Computed values

ordered Cd₀.₂Zn₀.₈Te [I-4]
functional: PET-OMat-S (machine-learned potential)
softest optical mode frequency at q = 0 (negative if unstable): 51.21 cm⁻¹

La₆ZnIn₅ [Cmmm], (100) face, 8.2 Å thick film
functional: SOGGA
calculated band gap E_g: 0.00 eV

Bi₄Ta₂O₁₁ [P-1], Zr incorporated on the Ta sublattice (Zr_{Ta}) (site 1 of 2), 1 in every 4 substituted
functional: SCAN
remark: doubtful: it includes the strain energy of another functional's geometry
substitutional energy: 0.32 eV

Sc₂CoIn [P4/mmm]
functional: DFT-PBEsol
magnetic moment per atom: 0.12 μB per atom